Computed values

crystal & case & theory & remark & association energy (Fermi level at the conduction band minimum, positive means attraction) [eV] \\
\hline
monoclinic hafnium dioxide & tin-barium pair (Sn_{Hf}–Ba_{Hf}) & HSE06 & some electrons of Ba_Hf–Sn_Hf(-4) may be the host's own; the host may rearrange around Ba_Hf–Sn_Hf(-4) & -0.48 \\